DFT results

compound & space group & case & functional & remark & result \\
\hline
Ga2SbAs & Pmm2, No. 25 & S_As (site 2 of 2), 1 in 6 & DFT-PBE & - & substitution energy 0.18 eV \\
SnGeN2 & Ima2, No. 46 & (010) surface plane, 3.8 Å film & DFT-r2SCAN & - & ionization potential 5.15 eV \\
Hf2Se3S & - & 2D sheet & DFT (LDA) & doubtful: the cell and its end members may not have kept one structure & E_mix (reference: HfS2 and HfSe2 sheets of the same type) 1.260 meV per atom \\
In3GaAl4N8 & P1, No. 1 & - & SevenNet-l3i5+D3(BJ) (machine-learned potential) & - & E_form -0.78 eV atom⁻¹ \\